reaction GeH2(GeH3)-GeH3 + OH⁻ (Ge-Ge cleavage, aqueous, Ge cluster model), adduct-free direct pathway, 1 M etchant, 2 added explicit waters
functional: PBE0-D3(BJ)/SMD//B3LYP-D4
remark: this method missed its lab check; ωB97M-V's barriers for Ge and SiGe are far above those from measured etch rates
Gibbs free energy of activation ΔG‡ at 25 °C for the greatest climb from the reactants or any previously reached minimum: 94.1 kJ mol⁻¹
log10 of the pseudo-first-order Eyring rate constant per bond in s⁻¹ at 25 °C and 1 mol/L etchant: -3.7

amorphous SiO2 with 4.1 Si-CH3 per nm², O atom (in a molecule with no bond to the surface; bonded to C and Hf) of intact adsorbed Hf(MeCp)2Me(OMe), coverage 0.69 per nm²
functional: r2SCAN+rVV10
remark: one small patch, and a learned potential made the glass
height above the topmost non-hydrogen atom of the adsorbate-free surface: 0.2 angstrom